Simulation summary

α-quartz SiO2 [P3221], P on Si's site next to interstitial F, charge +1, C1 symmetry
functional: HSE06 at r2SCAN's lattice
average distance between the defect P atom and 4 neighboring O atoms: 1.524 Å
length of the defect's F-Si bond: 1.634 Å